Computed values

orthorhombic In<sub>5</sub>Au<sub>3</sub>Ca<sub>2</sub> [Cmc2<sub>1</sub>], (130) facet by r²SCAN+rVV10 (remark: perhaps lowered by a distortion) -> surface formation energy 1.02 J/m2
rhombohedral Cd<sub>15</sub>Mg<sub>2</sub>Sr<sub>2</sub> [R-3m], (11-20) facet by r²SCAN -> surface formation energy 0.69 J/m2
Ag8Au3 [C2/m], (31-2) surface by r²SCAN -> surface formation energy 0.92 J/m2
monoclinic Nb<sub>2</sub>Ta<sub>2</sub>C<sub>3</sub> [C2/m], (001) facet by r²SCAN -> surface formation energy 2.51 J/m2
monoclinic Mo<sub>8</sub>W<sub>2</sub>Nb [C2/m], (11-2) facet by r²SCAN -> surface formation energy 3.44 J/m2
RbNa2NbO4 [P21/m], (011) surface by r²SCAN -> surface formation energy 0.29 J/m2
Sc5Te3 [P63/mcm], (10-11) surface by r²SCAN+rVV10 -> surface formation energy 0.95 J/m2
orthorhombic Al<sub>3</sub>Fe<sub>3</sub>Mn<sub>2</sub> [Immm], (114) facet by r²SCAN -> surface formation energy 1.71 J/m2
rhombohedral Sr<sub>6</sub>CdZrB<sub>6</sub>O<sub>18</sub> [R-3], (02-21) facet by r²SCAN -> surface formation energy 0.96 J/m2
orthorhombic Lu<sub>2</sub>SrO<sub>4</sub> [Pnma], (001) facet by r²SCAN -> surface formation energy 1.12 J/m2
monoclinic Zn<sub>4</sub>Cu<sub>2</sub>Sr<sub>9</sub>O<sub>14</sub> [C2/m], (001) facet by r²SCAN -> surface formation energy 0.92 J/m2
monoclinic Mg<sub>3</sub>Se<sub>2</sub>S [Cc], (010) facet by r²SCAN+rVV10 -> surface formation energy 0.69 J/m2
rhombohedral ordered In<sub>1.5</sub>Ga<sub>0.5</sub>O<sub>3</sub> [R3], (01-12) facet by r²SCAN+rVV10 -> surface formation energy 1.57 J/m2
tetragonal SnCdRb<sub>2</sub>S<sub>4</sub> [I-42m], (110) facet by r²SCAN -> surface formation energy 0.21 J/m2
monoclinic ZrHfO [P2<sub>1</sub>/c], (100) facet by r²SCAN -> surface formation energy 1.86 J/m2
orthorhombic ZnSiN<sub>2</sub> [Pna2<sub>1</sub>], (110) facet by r²SCAN+rVV10 (remark: may be polar) -> surface formation energy 2.57 J/m2